Computed values

Si(100)(2×1) with two H atoms per dimer (one on each Si), etch step (*Si)2SiBr2 + Br2(g) → (*Si)SiBr3 + *SiBr (Br2 breaking the Si-Si back bond; once the site has reacted with 1 HBr), 1.18 nm² surface cell / r²SCAN+rVV10 / length of the new Si-Br bond in the product (shorter of two): 2.27 Å / length of the new Si-Br bond in the product (longer of two): 2.31 Å